* O6 Rh1 Ti1 V1 (P4_2nm, tetragonal): r2SCAN+U formation energy per atom -2.25 eV atom⁻¹
* Sc1 Si1 Te3 (R-3, rhombohedral): HSE06+D3 formation energy per atom -0.81 eV atom⁻¹
* Cu4Mg4NiO9 (Cm): DFT-HSE06 formation energy per atom -1.70 eV atom⁻¹
* In3 Te2 (P-3m1, trigonal), spin-unpolarized: r2SCAN+rVV10 formation energy per atom -0.25 eV atom⁻¹
* C3 Sc1 Ta3 (Cmcm, orthorhombic): DFT-PBEsol formation energy per atom -0.71 eV atom⁻¹
* K16Cd8Te15 (C2): r2SCAN+rVV10 formation energy per atom -0.99 eV atom⁻¹
* AlNbSe2I5 (C2/m): rev-vdW-DF2 formation energy per atom -0.59 eV atom⁻¹
* C3 Ga2 Hf6 Pb3 (P-3m1, trigonal): DFT-r2SCAN formation energy per atom -0.66 eV atom⁻¹
* L12 Mn3Sb: DFT-r2SCAN formation energy per atom -0.07 eV atom⁻¹
* C2 Sn2 Zr3 (P-3m1, trigonal): DFT-r2SCAN formation energy per atom -0.77 eV atom⁻¹
* Cd1 Hg1 Pt1 (P-62m, hexagonal): DFT-r2SCAN formation energy per atom -0.16 eV atom⁻¹
* Ge2 Ir3 Pt7 (P3m1, trigonal): r2SCAN+rVV10 formation energy per atom -0.03 eV atom⁻¹